Q: What does PBE give for Sn6Ni3Li17 (No. 157)?
A: The E_form is -0.3 eV atom⁻¹.

Task: estimate the PBEsol result for ZnGaInO4 (No. 160) ([11-20] axis strained by -3%, remaining dimensions unchanged).
Answer: strain energy 9.052 meV/atom and uniaxial normal stress (compression negative) -8.083 GPa

Task: estimate the PBEsol result for dolomite CaMgC2O6 (R-3) (-3.6% biaxial strain in the (0001) plane).
Answer: static dielectric constant κ 8
Experiment gives unstrained CaMgC2O6 (dolomite, R-3) a static permittivity of 8.

Task: estimate the r2SCAN result for HfMoN2 (P-6m2).
Answer: E_form -1.0 eV atom⁻¹